Within DFT (PBEsol), Pb4 S1 Se2 Te1 [#8] (under biaxial strain of -0.75% in the (100) plane) (remark: doubtful: the gap is so narrow that the bands may be inverted) is found to have a hole mass (harmonic mean over directions) of 0.102 m_e.

Within HSE06 hybrid DFT, Cd3 Se1 Te3 Zn1 [#160] (at 1 GPa) is found to have a calculated smallest direct gap of 1.274 eV.